Computed values

## TiWNi3Al3 (R3m)
GGA-PBEsol results
unit-cell edge length a: 4.144 Å
unit cell dimension c: 21.17 Å
density: 7.732 g/cc
mean NN distance: 2.469 Å
minimum first-shell distance around Al: 2.502 Å
longest Al–neighbour distance in the first coordination sphere: 2.938 Å

## intermetallic AgCuSn8 (C222, no. 21)
MACE-MPA-0 (machine-learned potential) results
volume per atom: 25.5 A^3/atom

## V2S3Se (P3m1, no. 156)
vdW-DF-C09 results
net spin moment: 0.24 μB/atom

## In4P3Sb (Cm, no. 8)
PET-OMat-S (machine-learned potential) results
Hill shear modulus: 26.96 GPa
VRH Young's modulus: 68.54 GPa
polycrystalline Poisson's ratio ν (Hill average): 0.271
empirically predicted hardness HV: 4.071 GPa
longitudinal wave speed cL in a polycrystal: 4.201 km/s
vt (polycrystal): 2.354 km/s